Simulation summary

Q: What does optB88-vdW give for a two-dimensional (2D) nanosheet of TiSTe (R-3m) (1 monolayer)?
A: The near-Fermi-level density of states (DOS, window half-width ≈ 0.2 eV) is 0.509 states/eV per atom.

Q: What does HSE06 give for LaRhSn3 (I4mm)?
A: The near-Fermi-level density of states (DOS, window half-width ≈ 0.2 eV) is 0.289 states/eV per atom.